formula	symmetry	functional	result
triclinic Ba<sub>9</sub>Ta<sub>2</sub>(N<sub>3</sub>)N<sub>9</sub>	P-1, #2	DFT-r2SCAN	electron band mass 5.30 mₑ
tetragonal Bi<sub>2</sub>PdO<sub>4</sub>	P4/ncc, #130	DFT-r2SCAN	ratio of bulk to shear moduli (K/G) 2.46; v<sub>l</sub> 3.12 km s⁻¹; transverse acoustic velocity 1.60 km s⁻¹; average speed of sound 1.79 km s⁻¹; T<sub>Debye</sub> 212 K; κ<sub>min</sub> 0.56 W/mK
rhombohedral Ni<sub>3</sub>Pb<sub>2</sub>S<sub>2</sub>	R-3m, #166	DFT-HSE06	computed E<sub>g</sub> 0.00 eV
rhombohedral Ni<sub>6</sub>Au<sub>2</sub>NS	R-3m, #166	DFT-r2SCAN	number of 3d electrons per nickel atom in filled states 8.8; nickel 3d band centre (filled states only, Fermi level at zero) -1.59 eV; number of 5d electrons per gold atom in filled states 9.8; gold 5d band centre (filled states only, Fermi level at zero) -4.12 eV; number of 2p electrons per nitrogen atom in filled states 4.3; nitrogen 2p band centre (filled states only, Fermi level at zero) -6.75 eV
Ca3Ag(CO3)4	C2	DFT-HSE06	computed E<sub>g</sub> 0.00 eV
Ti₄IrBi₂	#140	DFT-r2SCAN	total magnetic moment per atom 0.00 μB/atom
orthorhombic MnCo<sub>3</sub>	Pmmn, #59	DFT-r2SCAN	unscreened free-carrier plasma energy ħω_p 5.46 eV; unscreened plasma energy (minimum over polarisation directions) 4.97 eV; lowest plasmon energy 10.27 eV; plasmonic figure of merit −ε′/ε″ at 633 nm 0.20; solar-weighted absorptance of an optically thick sample 35 %; fraction of daylight transmitted by a 10-nm-thick film 18 %
orthorhombic ZrTi<sub>5</sub>Rh<sub>6</sub>	Cmmm, #65	r2SCAN with spin–orbit coupling	magnetic anisotropy constant K 0.014 MJ/m³; MCA energy 0.0080 meV per magnetic atom; spin magnetisation 0.13 T